According to PBE, Hf2TiSiO8 [P2, no. 3] has a computed bandgap of 2.67 eV.
At the PBE+D4 level, CuSe (110) [F-43m, no. 216] (5.7 Å thick) shows a γ_surf of 0.75 J m-2.
According to MEAM (force field), Co3Pd [Imm2] has a bulk elastic modulus of 275 GPa.
According to PBE, Ge substituting for Ga in InGaS3 [R32] (12.5% Ge) (remark: doubtful) has a net magnetic moment of the simulation cell (spin only) of 0.926 μ_B and a maximum local spin moment of 0.131 μ_B.
At the PBEsol level, the point defect Pt_Rh (12-fold site) in Rh3Si2 [P-3m1, no. 164] (on 1 of 18 sublattice sites) shows a substitution energy E_sub of 0.18 eV.
At the HSE03 level, Mg2Zn2SSe3 [P3m1, no. 156] shows a computed widest band gap in the vicinity of the Fermi level of 2.748 eV and a computed ε(lowest unoccupied) − ε(highest occupied) of 2.748 eV.
At the PBE level, Ta substituting for Zr (site 2 of 3) in HfZr3CN3 [R3m] (1 in 12) shows an a-axis lattice constant of 3.251 Å, a cell length c of 31.89 Å, a mean dopant-site bond length (CN = 6) of 2.279 Å and a volume change per atom of -0.906 %.
According to rSCAN, Ti2SiGe [P-6m2, no. 187] (remark: doubtful: the average over energy may be far from the value at the Fermi level itself, and can even change the other way) has a density of states within about 0.4 eV of the Fermi energy of 0.454 states/eV per atom.
According to PBE, GaBAs2 [Pmn21, no. 31] has a highest zone-center phonon frequency of the computed cell of 610.6 1/cm.
According to SevenNet-l3i5 (machine-learned potential), the point defect Au_Ag in Li2AgSn [F-43m, no. 216] (on 1 of 8 sublattice sites) has a substitution energy E_sub of -0.68 eV.
At the PBE level, the point defect Hf_Ta in ZrTaC2 [R-3m, no. 166] (on 1 of 7 sublattice sites) shows a density of states within about 0.4 eV of the Fermi energy of 0.261 states/eV per atom.
At the PBE level, the point defect Bi_Sn (next to 4 Sn) in SiSn [R3m, no. 160] (on 1 of 16 sublattice sites) (remark: doubtful: it includes the strain energy of another functional's geometry) shows a substitution energy E_sub of 0.56 eV.
According to PBE, the point defect V_O (q = 0) (4-fold site) in HfO2 [Pca21, no. 29] (24-atom simulation cell) has a mean outward displacement of first-shell atoms from the defect site of -0.008 Å and a greatest distance moved by any host atom of 0.073 Å.
At the PBEsol level, the point defect Se_Cl in RbCl [Cmmm, no. 65] ((110)-oriented, in-plane biaxial strain of -1.2%, 1 of 16 sites doped) (remark: doubtful) shows a maximum local spin moment of 0.703 μ_B.
According to HSEsol, a 2D sheet of BiSbSeTe2 (remark: doubtful) has an EA of 4.19 eV.
At the PBE+D3(BJ) level, Cl substituting for Se in W2S3Se [P-6m2] (25% Cl) (remark: doubtful) shows a net magnetic moment of the simulation cell (spin only) of 0.188 μ_B and a maximum local spin moment of 0.129 μ_B.
At the PET-MAD-S 1.6 (machine-learned potential) level, NbMoSe4 [Pmma, no. 51] (remark: doubtful: it includes the strain energy of another functional's geometry) shows a formation energy from the elements of -0.85 eV atom⁻¹.
According to PBE, Hf3TiO8 [I-42m, no. 121] (remark: doubtful: it includes the strain energy of another functional's geometry) has a formation energy from the elements of -3.32 eV atom⁻¹.
At the PBEsol level, PdSeS [P21/c] shows a density of states within about 0.4 eV of the Fermi energy of 0.229 states/eV per atom.
At the PBEsol level, the point defect Cd_In (site 2 of 2) in In3GaP4 [Amm2, no. 38] (on 1 of 12 sublattice sites) shows a substitution energy E_sub of 0.98 eV.
According to SevenNet-l3i5+D3(BJ) (machine-learned potential), Mg3ZnCd2S3Se3 [P31m, no. 157] has a bulk elastic modulus of 55 GPa.
At the PBEsol level, the point defect Ca_Ge in GeC7 [P-43m, no. 215] (on 1 of 8 sublattice sites) shows a net magnetic moment of the simulation cell (spin only) of 2 μ_B and a maximum local spin moment of 0.169 μ_B.
According to PBE, Ag (311) (12.5 Å thick) has an electron work function of 4.26 eV. When Ag (Fm-3m) is measured, the work function is 4.6 eV (approximate).
According to HSE06, Mg4Sn3SiN8 [R3m, no. 160] has a computed bandgap of 0.91 eV.